{"formula": "orthorhombic NbSi3CGe3", "sg": "Amm2", "xc": "mBEEF", "computed band gap [eV]": 0.00}
{"formula": "trigonal Hf2Ti2P", "sg": "P-3m1", "xc": "MACE-MPA-0 (machine-learned potential)", "elastic constant C44 [GPa]": 53.35, "Poisson's ratio (Hill average)": 0.381, "longitudinal speed of sound in a polycrystal [km/s]": 4.342, "transverse speed of sound in a polycrystal [km/s]": 1.904, "elastic Debye temperature [K]": 239.2}
{"formula": "orthorhombic ordered InP0.4Sb0.6", "sg": "Imm2", "xc": "r2SCAN", "remark": "without LO-TO splitting", "top optical phonon [cm-1]": 315}
{"formula": "cubic LiYRhSb", "sg": "F-43m", "xc": "TM", "volume [Å³/atom]": 17.7}
{"formula": "monoclinic Ta2PdAuAl2", "sg": "C2/m", "xc": "PBEsol", "elastic Debye temperature [K]": 382.6}
{"formula": "Sn4S7Se", "sg": "R3m", "xc": "r2SCAN", "lattice constant a [Å]": 7.451, "lattice constant c [Å]": 18.06, "density [g/cm³]": 4.465, "mean distance to the nearest neighbour [Å]": 2.588, "shortest distance from Se to its first shell of neighbours [Å]": 2.691, "longest distance from Se to its first shell of neighbours [Å]": 2.691}
{"formula": "monoclinic BiSbGeO5", "sg": "Cm", "case": "uniaxial strain ∥ [001]: +2.4%", "xc": "AM05", "computed smallest direct gap [eV]": 2.314}
{"formula": "monoclinic Mg4BiPN6", "sg": "Cm", "xc": "B3LYP", "computed band gap [eV]": 2.90}
{"formula": "trigonal GaAlAsSb", "sg": "P3m1", "case": "-3.6% (0001) biaxial strain", "xc": "r2SCAN", "energy relative to the unstrained cell [meV/atom]": 34.24, "mean in-plane stress, positive in tension [GPa]": -6.210}
{"formula": "orthorhombic Mn3Ga2Al", "sg": "Cmmm", "xc": "LDA", "remark": "doubtful: it includes the strain energy of another functional's geometry", "energy of formation [eV/atom]": -0.05}
{"formula": "cubic In2MnZnF6", "sg": "Fm-3m", "xc": "HSE06", "remark": "without LO-TO splitting", "top optical phonon [cm-1]": 464}
{"formula": "BaRhAl6", "sg": "P4/mmm", "xc": "PBEsol", "computed band gap [eV]": 0.00}
{"formula": "Li2PbGeS3Se", "sg": "Cm", "case": "+2% biaxial strain in the (010) plane", "xc": "r2SCAN", "lattice constant a [Å]": 8.171, "lattice constant b [Å]": 9.125, "lattice constant c [Å]": 6.260, "density [g/cm³]": 4.347, "mean distance to the nearest neighbour [Å]": 2.377, "shortest distance from Li to its first shell of neighbours [Å]": 2.437}
{"formula": "monoclinic Ta2V4CN2", "sg": "C2", "xc": "PBEsol", "phonon-limited resistivity at 300 K [μΩ cm]": 30.9}
{"formula": "cubic NaLiSeO4", "sg": "F-43m", "xc": "RPA@r2SCAN", "energy of formation [eV/atom]": -1.40}
{"formula": "tetragonal Na3H2F", "sg": "I4/mmm", "xc": "PBEsol", "volume [Å³/atom]": 13.2}